1. interstitial H near the Al₂O₃/GaN(0001) interface, 3.5 Å into the GaN from interface 2, the N face, (000-1), of GaN against Al2O3, bonded to 1 N at charge +1, bonded to 3 Ga at charge -1: TASK (remark: one site in one model; one charge is only metastable; the H stays a proton, with its electrons on the stack's own atoms; its depth differs with its charge; the same calculation in HSE06 missed its lab check) Fermi level position above the GaN VBM where the stable charge state changes between +1 and 0 3.99 eV
2. a Ga dangling bond (backed by three N) with added H near the interface of SiO2 on the polar faces of GaN, 0.7 Å into the GaN from interface 1, the Ga face, (0001), of GaN against SiO2: TASK (remark: one site in one model; a lower structure may be missing; the passivant doesn't stay bonded at the defect; the defect moves or rebonds away from this site; its depth differs with its charge; the same calculation in HSE06 missed its lab check) Fermi level position above the GaN VBM where the stable charge state changes between +2 and 0 1.00 eV